DFT results

Formula	Symmetry	Theory	Density of states within about 0.2 eV of the Fermi level [states/eV per atom]
Ga₂Zn	C2/m, #12	HISS+SOC	0.287